DFT results

- interstitial H near the interface of SiO2 on relaxed Si0.25Ge0.75(001), 0.4 Å into the Si$_{0.25}$Ge$_{0.75}$ from interface 1, 2 Si neighbours at charge +1, 1 Si at charge -1: DFT-r2SCAN (remark: one site in one model; its rebonding leaves an atom further out short of a bond; the same calculation in HSE06 missed its lab check) (+1/-1) charge transition level above the VBM of Si$_{0.25}$Ge$_{0.75}$ 0.28 eV